Calculated properties

Task: estimate the DFT (PBEsol) result for the band of the Si-H stretch of SiH bonded to three Si (one mode per cell) at the reacting site before the step N-H* + Hf(NEtMe)4 → N-Hf(NEtMe)3* + HNEtMe on 2×1-reconstructed (100) face of silicon with each row consisting of identically oriented NH2–Si–Si–H dimers (1.2 nm² supercell) (remark: not checked against measurements; rough, from few k-points).
Answer: in-plane IR intensity per cell (x + y) 38 km/mol

Q: What does ωB97M-V//ωB97X-D3(BJ) give for the gas-phase dissociation MnCp(C2Me2)(CO)⁺ → MnCp(C2Me2)⁺ + CO (C2Me2: 2-butyne) (remark: not checked against measurements; a ground state's spin is unsure)?
A: The 0 K dissociation energy is -0.02 eV.

Q: What does HSE06 on r²SCAN+rVV10 geometries give for wz-AlN:Mg,Hf with 8.33% Mg and 8.33% Hf as percentages of all cation sites ((0001) layer under equibiaxial strain of +2%, one Al40Mg4Hf4N48 special quasi-random cell, domain-wall-free polarity inversion through the h-BN-like layered structure)?
A: The calculated electronic band gap (at the transition state) is 3.1 eV.

Task: estimate the r²SCAN molecular dynamics result for the recoil ejection of SiCl from the surface of Si0.5Ge0.5 (100) (2×1) dimer-reconstructed surface, one H per dimer atom, partly Cl-substituted (4.9 Cl/nm² in place of H) (7.965 eV center-of-mass recoil of SiCl along the outward normal, with its Si atom 2.03 Å below the highest atom and 3 Si-Ge bonds to the substrate, cell area 1.22 nm², T = 0 K, one trajectory).
Answer: net restoring force F acting on the recoiling SiCl at 12.22 fs 3.39 eV/Å, net restoring force F acting on the recoiling SiCl at 23.82 fs 4.07 eV/Å, net restoring force F acting on the recoiling SiCl at 36.7 fs 2.35 eV/Å, net restoring force F acting on the recoiling SiCl at 54.3 fs 1.31 eV/Å, net restoring force F acting on the recoiling SiCl at 74.1 fs 0.95 eV/Å and net restoring force F acting on the recoiling SiCl at 96.1 fs 0.81 eV/Å